Calculated properties

Within rVV10, Sb substituting for Se (site 8 of 9) in Nb4MoSSe9 [R3m] (3.7% Sb) is found to have a DOS near EF (about ±0.4 eV) of 0.630 states/eV per atom, an electron spin polarization in an energy window around EF of -1.50 % and a largest atomic spin magnetic moment of 0.272 Bohr magnetons. Within DFT-HSE06, W [Im-3m] is found to have a DOS near EF (about ±0.4 eV) of 0.330 states/eV per atom. In3Al5P6Sb2 [Cm] was studied in HSEsol, where its DOS near EF (about ±0.4 eV) equals 0.050 states/eV per atom. The neutral V_La defect (next to 4 La and 12 Rh) in SrLa₃Rh₈ [R3m] (36-atom cell) was studied in DFT-r2SCAN, where its DOS near EF (about ±0.4 eV) equals 0.840 states/eV per atom. The W_Mo defect in VMoSb₄ [Cm] (1 in 6) was studied in r2SCAN+SOC, where its DOS near EF (about ±0.4 eV) equals 0.479 states/eV per atom. Y₅Hf₃N₈ [R-3m] was studied in DFT-r2SCAN, where its DOS near EF (about ±0.4 eV) equals 0.184 states/eV per atom. The neutral Bᵢ defect in Y₆BiSe₅ [C2/m] (36-atom cell) was studied in DFT-PBEsol, where its DOS near EF (about ±0.4 eV) equals 0.431 states/eV per atom. Within DFT-PBEsol, the neutral V_Nb defect (next to 5 Nb and 3 Rh) in Nb₄Rh [R-3m] (35-atom cell) is found to have a DOS near EF (about ±0.4 eV) of 0.909 states/eV per atom. The Fe_Mo defect in MoP [P3m1] (1 in 18) was studied in DFT-PBEsol, where its DOS near EF (about ±0.4 eV) equals 0.406 states/eV per atom, its electron spin polarization in an energy window around EF equals -0.74 %, its net spin magnetisation per cell equals 1.357 Bohr magnetons and its largest atomic spin magnetic moment equals 1.380 Bohr magnetons. Mg substituting for In (2-fold site) in In2SnBi2 [C2/m] (1 in 12) was studied in optB88-vdW (remark: doubtful), where its DOS near EF (about ±0.4 eV) equals 0.460 states/eV per atom. Within r2SCAN+SOC, TaTiAl2 [P4/mmm] is found to have a DOS near EF (about ±0.4 eV) of 0.601 states/eV per atom. Within DFT-PBEsol, the neutral Nᵢ defect in Y₅Si₃ [I4/mcm] (32-atom cell) (remark: doubtful: it relaxed to a cell whose proportions differ from the given one's by over 8%) is found to have a DOS near EF (about ±0.4 eV) of 0.992 states/eV per atom. Within DFT-r2SCAN, a neutral C interstitial in CoNi2Sb [P4/mmm] (32-atom cell) is found to have a DOS near EF (about ±0.4 eV) of 0.755 states/eV per atom. Within SCAN+rVV10, the Hg_Ga defect (next to 3 Pd, 2 Pt and 6 Ti) in Ti₂PtPdGa₂ [P-6m2] (12.5% Hg) is found to have a DOS near EF (about ±0.4 eV) of 0.603 states/eV per atom. The Sn_In defect in Nb₃In [P4/mmm] (1 in 8) was studied in SOGGA11, where its DOS near EF (about ±0.4 eV) equals 0.654 states/eV per atom. Within HISS, the Zr_Ti defect in TiNb₂C₂ [C2/c] (1 in 6) is found to have a DOS near EF (about ±0.4 eV) of 0.352 states/eV per atom.